Q: What does HSE06 give for a (001) slab of GaBiO₃ (space group Pnma) (film 10.8 angstroms in thickness) (remark: doubtful: the cells may differ in a second way, such as a distortion that only some of them made, so their differences needn't come from the stated change)?
A: The surface energy is 0.3 J/m^2.